Relaxed structures from a DFT study of interstitial O near the interface of SiO2 on Si0.5Ge0.5(001) strained to Si

They can include metastable forms and reference structures, such as a clean host or a free molecule. Learned potentials proposed many of the starting structures, and made any amorphous part.

A periodic cell (Ge44H6O69Si89), relaxed in r2SCAN:
208
Lattice="10.8886 0 0 0 10.8886 0 0.5626 0.159 30.5215" pbc="T T T"
O 2.874 8.146 0.143
O 8.377 2.66 0.271
Si 4.424 4.131 0.64
Si 1.702 7.077 0.605
Si 3.934 9.313 0.638
Si 1.324 1.23 0.713
Si 9.145 9.097 0.749
Si 7.287 1.535 0.79
Si 7.513 7.336 0.762
Si 9.445 3.774 0.857
Si 2.817 5.377 1.865
Ge 5.631 8.217 1.939
Si 8.316 5.485 2.008
Ge 0.146 8.223 1.969
Si 2.809 10.859 2.014
Ge 5.726 2.784 2.07
Si 8.291 10.806 2.127
Ge 0.113 2.621 2.179
Ge 4.221 6.743 3.304
Ge 4.228 1.36 3.363
Si 1.553 4.062 3.391
Ge 9.729 6.774 3.429
Si 1.498 9.531 3.44
Si 7.032 4.142 3.483
Si 6.894 9.529 3.486
Ge 9.639 1.245 3.563
Si 2.89 8.148 4.739
Si 2.901 2.736 4.784
Ge 0.191 5.375 4.843
Ge 5.568 5.412 4.835
Si 8.322 8.167 4.793
Si 8.335 2.74 4.854
Ge 0.162 10.788 4.935
Ge 5.547 10.871 4.869
Ge 1.574 1.353 6.227
Ge 6.984 1.363 6.245
Si 4.21 4.045 6.228
Si 9.685 4.042 6.243
Ge 1.589 6.785 6.215
Ge 6.995 6.795 6.217
Si 4.174 9.476 6.208
Si 9.63 9.457 6.268
Ge 0.177 2.717 7.646
Ge 5.6 2.736 7.65
Si 2.891 5.38 7.63
Si 8.324 5.375 7.606
Ge 0.168 8.143 7.636
Ge 5.597 8.181 7.619
Si 2.867 10.813 7.62
Si 8.314 10.835 7.638
Ge 4.216 1.3 9.012
Ge 9.667 1.32 9.048
Si 1.562 4.043 9.037
Si 7.012 4.054 9.038
Ge 9.669 6.732 9.018
Ge 4.24 6.756 9.034
Si 1.543 9.489 9.04
Si 6.973 9.508 9.035
Si 2.904 2.692 10.408
Si 8.325 2.712 10.45
Ge 11.054 5.353 10.434
Si 2.89 8.142 10.421
Si 8.314 8.133 10.379
Ge 5.646 5.379 10.451
Ge 5.608 10.846 10.451
Ge 11.067 10.825 10.457
Si 4.255 4.004 11.798
Si 9.67 4.039 11.843
Ge 1.575 6.732 11.83
Si 4.216 9.484 11.82
Si 9.619 9.464 11.766
Ge 1.6 1.321 11.857
Ge 6.969 1.356 11.888
Ge 7.046 6.761 11.872
Ge 10.984 8.113 13.136
Ge 11.08 2.73 13.215
Si 2.941 5.31 13.191
Ge 5.636 8.205 13.217
Si 8.296 10.764 13.191
Ge 5.561 2.737 13.328
Si 8.381 5.367 13.296
Si 2.98 10.833 13.266
Ge 9.707 1.216 14.507
Si 1.465 9.453 14.477
Si 1.657 3.982 14.617
Ge 4.315 6.676 14.589
Si 6.993 4.083 14.689
Ge 9.715 6.786 14.711
Si 6.988 9.488 14.692
Ge 4.205 1.344 14.813
Si 2.948 8.207 15.695
Si 8.342 2.575 15.863
Ge 0.505 5.54 15.948
Si 0.374 10.948 15.886
Si 8.401 8.234 16.089
O 1.565 1.117 16.194
Si 2.589 2.515 16.241
Ge 5.746 5.531 16.173
Ge 5.681 10.842 16.18
Si 9.796 4.011 16.906
Si 4.116 4.203 17.306
Si 3.971 9.505 17.32
Si 9.699 9.789 17.328
Si 7.442 1.092 17.462
H 8.927 5.007 17.567
Ge 6.97 7.13 17.74
O 1.947 2.848 17.784
H 2.994 10.453 17.928
O 8.592 10.881 17.901
O 3.13 5.349 18.037
Si 1.511 5.504 18.206
Si 0.508 3.299 18.405
O 5.106 3.651 18.496
O 10.25 8.87 18.581
O 7.016 1.89 18.822
O 1.176 6.919 18.948
Si 5.362 8.514 18.882
O 10.862 1.985 19.236
Si 6.388 3.277 19.387
O 7.558 4.412 19.471
O 9.577 6.408 19.528
Si 10.692 7.594 19.485
Si 7.994 5.984 19.658
O 5.878 9.851 19.728
O 4.817 7.474 20.036
Si 10.71 1.45 20.746
O 5.813 3.063 20.871
O 11.024 8.175 20.953
O 0.486 10.864 20.997
O 9.134 1.312 21.127
O 7.692 6.326 21.232
Si 5.538 10.41 21.223
O 4.547 0.795 21.276
O 3.188 2.998 21.516
O 0.539 2.576 21.624
Si 4.545 7.643 21.629
Si 4.651 2.351 21.73
Si 10.836 9.543 21.785
O 3.018 7.208 21.914
O 6.904 10.894 21.921
O 4.817 9.195 22.022
O 9.243 9.739 22.035
O 1.511 4.95 22.069
Si 8.462 0.262 22.166
Si 1.786 3.343 22.274
O 5.511 6.714 22.527
Si 7.006 6.125 22.687
Si 2.286 6.127 22.863
O 6.962 4.562 23.133
O 0.706 9.364 23.2
O 5.152 2.557 23.263
O 8.688 0.857 23.64
O 3.429 5.332 23.686
O 1.768 2.811 23.789
O 1.321 6.886 23.899
O 7.753 6.968 23.856
Si 6.17 3.514 24.091
Si 0.643 8.267 24.39
H 2.22 3.284 24.494
O 10.009 7.928 24.756
O 7.173 2.572 24.936
Si 8.046 1.216 25.064
O 5.331 4.392 25.166
Si 3.922 5.163 25.201
Si 8.611 7.282 25.192
O 7.12 10.845 25.524
O 1.394 8.844 25.681
O 2.771 4.237 25.882
O 4.048 6.607 25.885
O 8.832 5.884 26.002
O 9.285 1.486 26.068
O 7.907 8.373 26.172
O 5.393 8.872 26.3
Si 6.854 9.564 26.482
H 2.901 10.704 26.486
O 0.764 2.697 26.713
Si 2.142 9.535 26.936
Si 4.498 7.699 26.987
Si 10.144 2.275 27.18
Si 2.046 3.57 27.165
O 9.367 3.67 27.502
Si 8.997 5.254 27.485
O 3.169 8.423 27.567
O 3.145 2.622 27.873
O 5.303 4.182 27.929
O 1.04 10.009 28.026
O 6.943 10.149 27.997
O 1.639 4.786 28.132
O 5.346 6.873 28.105
O 5.427 1.468 28.249
O 10.2 6.074 28.229
O 7.595 5.446 28.263
O 10.315 1.234 28.419
Si 4.607 2.834 28.528
Si 6.023 5.484 28.607
Si 6.17 0.242 29.025
Si 0.589 5.551 29.086
Si 10.997 10.799 29.082
O 9.904 9.764 29.698
O 1.412 6.739 29.807
O 5.079 10.243 29.833
H 7.784 7.258 29.853
O 7.248 0.921 30.009
O 4.474 3.122 30.118
O 10.912 4.477 30.14
H 2.482 2.287 30.249
O 5.815 5.367 30.218
O 0.961 0.34 30.383

A periodic cell (Ge88H12O139Si178), relaxed in HSE06:
417
Lattice="10.8886 10.8886 0 -10.8886 10.8886 0 0.5626 0.159 30.5215" pbc="T T T"
O -8.031 8.159 0.147
O 2.865 8.157 0.153
O -2.514 2.669 0.274
O -2.517 13.557 0.271
Si 1.699 7.078 0.602
Si -6.956 9.314 0.635
Si 3.944 9.311 0.637
Si -6.497 15.04 0.639
Si 4.404 15.039 0.634
Si 1.691 17.966 0.589
Si -9.568 12.108 0.713
Si 1.326 12.101 0.706
Si -3.381 7.337 0.78
Si -1.744 9.1 0.752
Si -3.603 12.422 0.773
Si 7.287 12.423 0.771
Si -1.445 14.669 0.848
Si -3.383 18.229 0.779
Si -1.745 19.991 0.751
Si -1.443 3.778 0.859
Si 2.809 5.401 1.889
Ge -5.267 8.22 1.946
Si 2.813 16.292 1.873
Si -2.575 5.49 2.021
Ge 0.135 8.224 1.972
Ge 5.624 8.218 1.953
Si -8.08 10.866 2.017
Si 2.815 10.865 2.014
Ge -5.179 13.674 2.047
Ge 5.713 13.672 2.05
Si -2.576 16.378 2.014
Ge 0.133 19.112 1.967
Si -2.599 10.817 2.123
Si 8.289 10.817 2.125
Ge 0.118 2.627 2.178
Ge 0.12 13.515 2.163
Ge -6.682 6.769 3.316
Ge 4.208 6.768 3.323
Si 1.54 4.079 3.397
Ge -1.175 6.792 3.444
Si -9.402 9.542 3.431
Si 1.492 9.545 3.433
Ge -6.678 12.276 3.366
Ge 4.213 12.275 3.368
Si 1.543 14.966 3.383
Ge -1.177 17.68 3.437
Si -3.878 4.149 3.474
Si 6.884 9.549 3.482
Si -4.007 9.55 3.478
Si -3.879 15.039 3.468
Ge -1.259 12.159 3.557
Ge 9.627 12.156 3.566
Si -8.016 8.175 4.752
Si -2.587 8.195 4.802
Si 2.874 8.175 4.756
Si -8.004 13.653 4.802
Si 2.882 13.655 4.797
Ge -5.327 16.322 4.835
Ge 0.182 16.28 4.84
Ge 5.558 16.324 4.832
Si -2.585 19.081 4.801
Si -2.572 2.764 4.86
Ge 0.18 5.392 4.853
Ge 0.15 10.811 4.926
Ge -5.352 10.898 4.864
Ge 5.537 10.897 4.867
Si -2.572 13.653 4.85
Ge 0.15 21.693 4.929
Ge -3.916 6.822 6.228
Ge 1.572 6.808 6.222
Si -6.734 9.519 6.21
Si 4.157 9.518 6.214
Ge -9.34 12.264 6.231
Ge -3.924 12.279 6.245
Ge 1.546 12.27 6.231
Si -6.693 14.979 6.237
Si -1.225 14.962 6.239
Si 4.19 14.981 6.234
Ge -3.912 17.707 6.229
Ge 1.569 17.695 6.215
Si -1.225 4.071 6.252
Si -1.278 9.495 6.269
Ge 6.963 12.276 6.251
Si -1.278 20.378 6.272
Si -2.582 5.409 7.621
Ge -5.32 8.22 7.627
Ge 0.145 8.171 7.633
Ge 5.573 8.216 7.629
Si -8.04 10.852 7.633
Si -2.594 10.873 7.647
Si 2.843 10.853 7.628
Ge -5.302 13.664 7.65
Ge 5.578 13.664 7.647
Si -2.575 16.293 7.619
Si 2.873 16.315 7.65
Ge 0.146 19.054 7.634
Ge 0.154 2.744 7.662
Si 2.879 5.424 7.653
Si 8.294 10.866 7.65
Ge 0.149 13.646 7.657
Si 1.549 4.08 9.047
Ge -1.241 6.776 9.03
Si 1.513 9.524 9.037
Si 6.949 9.546 9.048
Si -3.943 9.554 9.041
Ge -6.702 12.254 9.014
Ge 4.173 12.257 9.009
Si -3.895 14.98 9.049
Si 1.537 14.982 9.05
Si 6.982 14.983 9.045
Ge -1.238 17.658 9.032
Si 1.512 20.411 9.035
Ge 4.207 6.819 9.066
Ge 9.631 12.246 9.069
Ge -1.257 12.26 9.062
Ge 4.197 17.714 9.062
Si 2.889 2.749 10.442
Ge 0.152 5.391 10.445
Si -2.596 8.182 10.386
Si 8.298 8.168 10.393
Ge -5.327 10.903 10.449
Ge 5.546 10.897 10.433
Si 2.869 13.642 10.435
Si 2.847 8.21 10.46
Ge 0.145 10.862 10.451
Si 8.293 13.65 10.471
Si -2.586 13.654 10.484
Ge -5.266 16.313 10.46
Ge 0.155 16.297 10.469
Ge 5.606 16.317 10.453
Si 2.845 19.108 10.463
Ge 0.143 21.732 10.462
Si 4.235 4.08 11.845
Si -1.293 9.514 11.781
Si 9.599 9.486 11.8
Si -6.722 9.588 11.85
Si 4.162 9.585 11.848
Ge -9.321 12.242 11.839
Ge 1.563 12.249 11.85
Si 4.198 14.982 11.833
Si -1.231 4.08 11.864
Ge -3.888 6.824 11.853
Ge 1.543 6.773 11.857
Ge -3.972 12.296 11.89
Ge 6.891 12.299 11.864
Si -1.223 14.972 11.884
Ge -3.876 17.704 11.871
Ge 1.534 17.701 11.884
Si 8.197 10.791 13.134
Ge 0.173 2.722 13.23
Ge 0.069 8.163 13.17
Ge 5.573 8.246 13.188
Ge -5.313 8.251 13.19
Si -2.655 10.807 13.178
Si -2.553 5.429 13.262
Si 2.93 5.396 13.253
Si -8.014 10.905 13.323
Si 2.867 10.899 13.324
Ge 0.182 13.622 13.259
Ge 5.513 13.697 13.337
Si -2.534 16.319 13.295
Si 2.915 16.309 13.261
Ge 0.073 19.066 13.255
Ge -5.332 13.7 13.377
Ge 9.586 12.12 14.434
Si 1.461 9.458 14.548
Ge -1.272 12.142 14.506
Si 1.615 4.028 14.624
Ge 4.263 6.854 14.621
Ge 4.263 17.753 14.627
Si 1.47 20.41 14.61
Ge -1.255 6.833 14.695
Si -3.97 9.532 14.66
Si 6.912 9.537 14.654
Si -3.863 15.046 14.737
Si 1.601 14.96 14.651
Si 6.977 15.046 14.676
Ge -6.713 12.29 14.831
Ge 4.164 12.299 14.828
Ge -1.243 17.69 14.773
Si 8.333 13.539 15.843
Ge 0.297 5.456 15.936
Si 0.052 10.724 15.87
Si 10.899 10.805 15.886
Si 2.813 8.19 15.964
Si -2.51 13.554 15.956
Si 2.806 19.075 15.977
Ge -5.067 5.716 16.112
Ge 5.818 5.72 16.116
Si -2.639 8.228 16.088
Si 8.253 8.25 16.092
Ge 0.255 16.279 16.08
Si 3.004 2.968 16.247
Ge -5.256 10.881 16.167
Ge 5.634 10.897 16.161
Si 3.018 13.892 16.241
O 0.804 1.163 16.587
O 1.081 11.77 16.595
Si -1.134 4.008 17.058
Si -0.803 14.505 17.23
Si 4.225 4.601 17.345
Si 1.829 6.592 17.355
Si -6.885 9.601 17.365
Si 3.997 9.621 17.35
Si -1.458 9.749 17.364
Si 9.431 9.771 17.375
Si -3.566 12.061 17.407
Si 7.329 12.087 17.387
Si 4.242 15.506 17.372
Si 1.833 17.48 17.391
H -2.064 4.924 17.727
Si 0.8 12.896 17.725
O 2.292 13.547 17.724
O 2.353 2.6 17.759
Ge -3.935 7.154 17.807
Ge 6.941 7.182 17.785
O 3.05 5.629 17.873
O -2.469 10.939 17.899
O 8.43 10.975 17.897
O 3.076 16.542 17.906
Si 0.873 1.983 17.965
H -7.809 10.569 18.022
H 3.085 10.578 18.032
O -0.254 3.127 18.13
O -5.866 14.88 18.627
H -1.24 14.91 18.578
O 1.086 7.195 18.667
O -0.909 8.941 18.683
O -4.079 12.915 18.698
O 6.823 12.947 18.673
O 5.05 14.92 18.659
O 1.106 18.115 18.699
O -0.898 19.859 18.694
Si -5.547 8.541 18.915
Si 5.329 8.552 18.892
O 0.321 12.118 19.059
O 0.618 0.976 19.188
Si -0.242 7.669 19.442
Si -4.562 14.303 19.374
Si 6.331 14.296 19.413
O -3.334 15.371 19.42
Si -0.244 18.575 19.447
O -1.269 6.413 19.543
O -1.282 17.319 19.473
O -3.322 4.45 19.568
Si -2.846 6.008 19.71
O 5.931 9.833 19.742
Si -2.858 16.917 19.664
O -4.939 9.829 19.752
O 4.733 7.526 20.032
O -6.151 7.535 20.069
Si 0.036 12.136 20.643
Si 0.149 1.143 20.727
O 0.217 8.168 20.908
O 5.827 13.921 20.881
O -5.031 13.998 20.872
O 0.184 19.034 20.936
O 9.428 11.96 20.988
O -1.551 12.063 21.008
O 0.702 2.564 21.221
Si -5.236 10.4 21.242
O 0.659 13.506 21.192
O -3.128 6.367 21.282
Si 5.679 10.361 21.255
O 0.72 10.799 21.262
O -6.215 11.679 21.28
O -3.105 17.199 21.257
O 4.674 11.613 21.367
O -10.1 10.738 21.461
O -7.607 13.857 21.531
Si 4.581 7.632 21.644
O 3.253 13.78 21.55
Si -6.324 7.678 21.678
Si -6.149 13.229 21.736
O 7.101 10.839 21.823
Si 4.719 13.177 21.773
O 1.602 4.949 21.934
Si 0.075 9.448 21.881
O -3.833 10.869 21.861
O 1.644 15.832 21.918
O 3.057 7.25 22.013
Si 0.088 20.265 21.979
Si 1.809 3.334 22.099
O 5 9.139 22.081
O -5.963 9.211 22.074
O -1.509 9.701 22.121
Si -2.278 11.123 22.121
Si 8.65 11.087 22.124
Si 1.79 14.212 22.09
O 3.051 18.148 22.055
O 9.397 9.656 22.22
O 5.534 6.604 22.432
O -5.348 6.701 22.501
Si -3.858 6.126 22.709
Si -3.853 16.968 22.681
Si 2.34 6.064 22.843
Si 2.372 16.923 22.86
O -3.904 4.561 23.144
O -3.864 15.413 23.146
O 0.801 9.162 23.285
O -5.643 13.398 23.264
O 5.231 13.403 23.292
O 0.814 19.923 23.365
O 8.762 11.845 23.537
O 1.569 2.812 23.603
O 3.481 5.243 23.64
O -2.128 11.819 23.562
O 1.508 13.709 23.594
O 3.532 16.1 23.629
O 1.347 6.694 23.939
O -3.165 6.958 23.912
O -3.206 17.83 23.891
O 1.383 17.477 24.003
Si -4.655 14.366 24.105
Si 6.228 14.382 24.11
H 2.005 3.241 24.344
H 1.964 14.113 24.336
Si 0.681 8.067 24.46
Si 0.672 18.825 24.528
O -0.851 7.757 24.776
O -0.864 18.497 24.776
O 7.251 13.449 24.937
Si -2.769 12.078 25.01
Si 8.129 12.095 24.992
O -3.657 13.427 24.953
Si 3.949 5.108 25.166
Si -2.278 7.218 25.235
O -5.531 15.223 25.163
O 5.37 15.22 25.196
Si 3.955 15.984 25.172
Si -2.326 18.064 25.227
O -3.669 10.79 25.446
O 7.228 10.806 25.429
O 2.772 4.213 25.839
O 4.096 6.562 25.835
O 1.388 8.62 25.783
O 2.769 15.088 25.828
O 4.08 17.442 25.84
O 1.317 19.374 25.883
O -2.122 5.814 26.04
O -1.536 12.32 26.024
O 9.363 12.33 26.007
O -2.229 16.671 26.059
O -2.905 8.361 26.206
O 7.982 8.368 26.166
O -5.421 8.813 26.216
O 5.468 8.83 26.213
H -8.117 10.521 26.284
Si -3.984 9.546 26.44
Si 6.91 9.558 26.422
H 2.844 10.6 26.376
O 0.799 2.673 26.672
O 0.789 13.563 26.679
Si -6.31 7.648 26.923
Si 4.583 7.659 26.919
Si 2.169 9.428 26.94
Si 2.139 20.266 26.949
Si -0.695 2.223 27.141
Si 2.068 3.555 27.132
Si 2.063 14.444 27.129
Si -0.704 13.108 27.152
O -1.487 3.601 27.492
Si -1.875 5.179 27.507
O 3.282 8.392 27.547
O -1.505 14.479 27.502
Si -1.907 16.053 27.519
O -7.6 8.389 27.562
O -7.724 13.502 27.844
O 3.16 13.508 27.849
O -3.97 10.171 27.94
O 6.932 10.18 27.924
O 5.337 15.039 27.938
O -5.562 15.053 27.936
O -5.439 6.828 28.025
O 5.458 6.842 28.021
O 1.654 4.749 28.123
O 1.117 9.93 28.066
O 1.649 15.648 28.109
O 1.129 20.825 28.086
O -0.66 6.022 28.201
O -0.674 16.905 28.172
O -3.242 5.348 28.346
O 5.408 12.346 28.284
O -5.47 12.358 28.283
O -0.509 12.05 28.37
O 10.378 12.051 28.358
O -3.249 16.222 28.398
Si -6.285 13.726 28.536
Si 4.602 13.72 28.538
Si -4.838 16.345 28.619
Si 6.063 16.335 28.607
Si -4.711 11.123 29.016
Si 6.185 11.119 29.01
Si 0.613 5.524 29.076
Si 0.153 10.742 29.077
Si 11.038 10.75 29.08
Si 0.599 16.418 29.057
O -0.959 9.73 29.694
O 9.925 9.737 29.693
O 1.439 6.71 29.796
O -5.78 10.226 29.838
O 5.128 10.209 29.834
O 1.422 17.605 29.784
H -3.109 7.251 29.873
H -3.119 18.15 29.873
O -3.619 11.793 29.991
O 7.273 11.797 29.985
O 0.029 4.482 30.148
O -6.466 14.046 30.113
O 4.426 14.044 30.114
O 0.014 15.376 30.129
H 2.479 2.256 30.233
O 5.753 5.401 30.216
H 2.483 13.138 30.225
O 5.788 16.271 30.209
O -9.94 11.217 30.399
O 0.966 11.2 30.391
